DFT results

B3LYP-D4/C-PCM run on the fourth transition state in the aqueous cleavage of the Si-Si bond of SiH2(SiH3)-SiH3 (a cluster model of silicon) by F⁻, 6 further explicit waters, etchant at 1 mol/L, associative path; at this point: 2 H transfers finished: distance between the central Si and the leaving Si = 4.011 Å, magnitude of the imaginary frequency ν‡ = 1280 cm^-1
DFT-r2SCAN run on ZrC in Fm-3m, rhodium diffusion via vacancies, substitutional on the C site, paired with V_C (remark: this method missed its lab check) finished: diffusion activation energy at constant vacancy concentration = 2.48 eV
r²SCAN+rVV10 run on HI/monoclinic HfO2(-111) adsorption system, bare surface, undissociated, 0.76 molecules/nm² (remark: at best metastable, as a reacted form is lower in r2SCAN+rVV10) finished: deformation energy of the surface = 0.07 eV, deformation energy of the adsorbate = 0.00 eV, interaction energy of the deformed adsorbate and surface = -0.63 eV, adsorption energy contribution from nonlocal vdW correlation = -0.22 eV, change in vibrational zero-point energy (ZPE) due to adsorption = 0.04 eV, top harmonic vibrational wavenumber of the adsorbate = 2260 cm^-1
DFT-HSE06 run on monoclinic ZrO2 in P21/c, C on O's site next to F on O's site, charge 0, spin 1/2, on the O site with 4 Zr at a mean 2.21 Å and the O site with 3 Zr at a mean 2.09 Å, about C1 symmetry, nucleus: Zr with 5 O at 2.03 to 2.30 Å, 1 C at 2.20 Å and 1 F at 2.35 Å, 2.2 Å from the atom with the most spin (remark: this charge is never the stable one; the isotropic part lacks core polarization) finished: axial hyperfine parameter b of ⁹¹Zr (defined by A∥ = a + 2b) = -5.97 MHz
transition-state theory on r²SCAN+rVV10 run on silicon-rich amorphous SiN:H containing 13 at.% hydrogen (modeled as Si52N56H16), reaction Si-H + H2 → Si-H + H2 of one molecule with one Si-H bond, at one 1.48 Å Si–H bond selected for a low product energy, attacked Si coordinated by 2 H and 2 N, leaving H by 1 Si (remark: not checked against measurements; the glass is a bond-switching model; other bonds change too; no tunnelling or back reaction) finished: log10(A/s⁻¹) at 25 °C (ZPE term included in A) = 12.2, log10 of the rate constant in s⁻¹ from the pre-reaction complex at 400 °C = -7.1, log10(r/s⁻¹) for the per-bond rate r at 400 °C and an equilibrium gas pressure of 1 bar = -12.3, log10(A/s⁻¹) at 400 °C (ZPE term included in A) = 11.7, log10 of the rate constant in s⁻¹ from the pre-reaction complex at 900 °C = 0.7, log10(r/s⁻¹) for the per-bond rate r at 900 °C and an equilibrium gas pressure of 1 bar = -4.3
r²SCAN+rVV10 run on bare buckled-dimer Si(100), p(2×2) cell, following nitrogen adsorption to 3.4 × 10¹⁴ cm⁻², 1.18 nm² surface cell (remark: a rebuilt layer, which a real surface needn't reach) finished: mean Bader charge before modification of surface Si bonded to 1 N of the added atoms = 0.08 e, mean atoms-in-molecules (AIM) Bader charge after the modification for surface Si having 1 added N in its coordination shell = 0.73 e, starting mean length of the surviving Si–Si back bonds at surface Si to which 1 added N will be bonded = 2.366 Å, avg. Si-Si back bond length, modified surface, intact bonds, surface Si with 1 added N = 2.379 Å
DFT-HSE06 run on ordered Mg0.25Zn0.75Se in P-43m, cadmium incorporated on the zinc sublattice, ordered phase of the alloy finished: distance between Cd and its nearest neighbor Se in the 0 charge state = 2.61 Å, Cd dopant offset from the lattice site at q = 0 = 0.00 Å
DFT-r2SCAN run on amorphous form of Ga2O3, O atom (bonded to 3 Ga; 2.44 Å from the defect) at an O vacancy holding one H (charge -1; as H on metal; the missing O was bonded to 3 Ga; nearest metals Ga at 1.9 Å, Ga at 2.0 Å, Ga at 2.2 Å, Ga at 3.0 Å and Ga at 3.2 Å) (remark: such values missed their lab check; a learned potential made the glass; metals trap two of the electrons) finished: ¹⁷O C_Q = 4.40 MHz, asymmetry parameter of the nuclear quadrupole interaction = 0.72